Task: estimate the GGA-PBE result for Mg2SSe [P-4m2].
Answer: unit-cell edge length a 4.132 Å and c-axis length 5.835 Å